Within PBEsol, delta3-MoN (at 15 GPa) is found to have a density of states within about 0.4 eV of the Fermi level of 0.402 states/eV per atom.